Crystal & Symmetry & System & Theory & Result \\
\hline
Ti$_3$Nb$_2$Ru$_5$(101) surface & P4/mmm & 6.0 Å thin film & DFT-r2SCAN & average nearest-neighbor distance ⟨d$_{NN}$⟩ 2.531 Å; film thickness measured between the outermost atomic centers 5.248 Å; closest atom–atom distance 2.425 Å \\
Hf$_3$Zr$_3$Fe$_8$In$_2$ & Cm & - & PET-OMat-S (machine-learned potential) & aggregate shear-wave velocity V$_S$ 2.840 km s⁻¹; elastic-constant Debye temperature T$_D$ 378.6 K \\
SrAg2Zn & R-3m & - & DFT-HSE06 & density of states within about 0.4 eV of the Fermi energy 0.361 states/eV per atom \\
SnGe$_6$ & R-3m & neutral missing Ge atom (site 3 of 6), supercell size: 42 atoms & DFT (LDA) & density of states within about 0.4 eV of the Fermi energy 0.174 states/eV per atom \\